With MACE-MPA-0+D3(BJ) (machine-learned potential), we obtain for trigonal SrCa2O3 (P-3m1) a volume of 14.8 Å³/atom.
With r2SCAN, we obtain for monoclinic MgCd3S2Te2 (Cm) a volume of 29.2 Å³/atom.